Computed values

crystal	symmetry	functional	remark	average distance from the V site to its first coordination shell [angstrom]
monoclinic NiPtV2Si4	Pm, No. 6	DFT (PBE)	-	2.577
orthorhombic WVO5	Pmn21, No. 31	DFT (PBE)	doubtful: the result may have an error that comes from the set-up or the analysis	1.608